First-principles data

WTaS4 [Pmmn, No. 59] was studied in HSE06+D3(BJ), where its density of states within about 0.4 eV of the Fermi energy equals 0.287 states/eV per atom.
Ta3NbRu4 [P4/mmm] was studied in HISS, where its density of states within about 0.4 eV of the Fermi energy equals 0.564 states/eV per atom.
Within MGGAC, a Bi atom occupying an As lattice site in Sc2AsSb [P4/mmm, No. 123] (site fraction 1/8) is found to have a density of states within about 0.4 eV of the Fermi energy of 0.120 states/eV per atom.
Ca substituting for Ba in tetragonal BaFe2As2 [I4/mmm] (1 in 5) was studied in r2SCAN meta-GGA, where its density of states within about 0.4 eV of the Fermi energy equals 0.751 states/eV per atom.
Within HSE06 hybrid DFT, SnNi2BaSb [P4/nmm, No. 129] is found to have a density of states within about 0.4 eV of the Fermi energy of 0.470 states/eV per atom.
A Cu atom occupying a Ni lattice site in NiCo2B [C2, No. 5] (site fraction 1/8) was studied in HISS (remark: doubtful: the run may have ended in a false, metastable or unconverged electronic or spin state), where its density of states within about 0.4 eV of the Fermi energy equals 0.160 states/eV per atom, its spin polarisation in the vicinity of the Fermi level equals 21.25 %, its net spin magnetic moment per cell equals 31.68 μB and its largest local magnetic moment (spin contribution) equals 2.209 μB.
Within SOGGA, a Cl atom occupying a Te lattice site in Pd5MgTe [P4/mmm, No. 123] (site fraction 1/4) is found to have a density of states within about 0.4 eV of the Fermi energy of 0.414 states/eV per atom.
Zn4YMg [P6/mmm, No. 191] was studied in SCAN, where its density of states within about 0.4 eV of the Fermi energy equals 0.444 states/eV per atom.
In2Ti4C [I4_1/amd, No. 141] was studied in DFT (PBEsol), where its density of states within about 0.4 eV of the Fermi energy equals 0.771 states/eV per atom.
Within rev-vdW-DF2, Hf5Si3 [P-31m] is found to have a density of states within about 0.4 eV of the Fermi energy of 0.467 states/eV per atom.
Within optB86b-vdW, a Bi atom occupying a Ge lattice site (next to 4 Ge, 1 Nb, 5 Si and 4 Ti) in NbTi3Ge5Si3 [P2, No. 3] (site fraction 1/15) is found to have a density of states within about 0.4 eV of the Fermi energy of 0.345 states/eV per atom.
BiSn3Cu4 [Pmm2, No. 25] was studied in r2SCAN+SOC, where its density of states within about 0.4 eV of the Fermi energy equals 0.364 states/eV per atom.